* α-cristobalite GeO$_{2}$ in #92, silver on the germanium site, 1 in 8: r2SCAN+rVV10 total spin magnetic moment of the cell 1 μB, largest single-site spin moment (m$_{max}$) 0.204 μB
* Ti$_{5}$C$_{4}$O in #166, neutral vacancy on the carbon sublattice (site 2 of 2), 40-atom cell: HSE06 hybrid DFT electronic DOS in a window of about ±0.4 eV centered on the Fermi energy 0.245 states/eV per atom
* In3Al2As5 in C2/m, neutral In vacancy (site 2 of 2), 30-atom cell: HSE06 hybrid DFT electronic DOS in a window of about ±0.4 eV centered on the Fermi energy 0.425 states/eV per atom
* SnAgBaNaSe$_{4}$ in #82: optB88-vdW m$_{h}$* (harmonic average over directions) 0.880 m₀